a T-phase (P42/nmc) HfO2 (110) film with 4 layers of metal ions and vacuum on both sides (indices based on a 3.6 × 3.6 × 5.2 Å unit cell, bare surfaces, symmetry preserved) was studied in r²SCAN+rVV10 (remark: not checked against measurements; keeps its phase only while its symmetry is held), where its average bond distance in metal layer 1 counting inward from the surface (mean of top and bottom) equals 2.072 Å and its average bond distance in metal layer 2 counting inward from the surface (mean of top and bottom) equals 2.134 Å.